With r2SCAN+rVV10, we obtain for the reaction O-[C3H9Si]* + Co(iPr-amd)2 → O-Co(iPr-amd)* + [C3H9Si]iPr-amd (Co(iPr-amd)2 = bis(N,N'-diisopropylacetamidinato)cobalt) at a full inhibitor layer of (dimethylamino)trimethylsilane (bound by SiMe3(NMe2) + H* → SiC3H9* + C2H7N; 0.7 per nm²) on methylated amorphous SiO2 (a model of SiOCH), with 2.8 Si-CH3 and 1.4 OH per nm² (1.45 nm² cell) (remark: one patch of a glass that a learned potential made; the slab may have a lower form) a reacting Si–N bond distance at the saddle point of 1.99 Å, a reacting Co–O bond distance at the saddle point of 2.26 Å, a reacting Si–O bond distance at the saddle point of 2.01 Å, a shorter reacting Co-N distance at the transition state of 2.09 Å and a longer of the two reacting Co-N distances at the TS of 2.17 Å.